crystal & space group & theory & result \\
\hline
rhombohedral C$_{12}$H$_{24}$Br$_2$N$_6$S$_3$Zn & R3 & r2SCAN+rVV10 & nearest-neighbour bond length d(N–H) 1.01 Å; nearest-neighbour bond length d(H–C) 1.08 Å; nearest-neighbour bond length d(N–C) 1.33 Å; nearest-neighbour bond length d(C–S) 1.73 Å; nearest-neighbour bond length d(Zn–S) 2.32 Å; nearest-neighbour bond length d(H–Br) 2.36 Å \\
monoclinic SrMnS$_2$ & P2$_1$/c & r2SCAN meta-GGA & nearest-neighbour bond length d(Mn–S) 2.37 Å; nearest-neighbour bond length d(Sr–S) 3.01 Å \\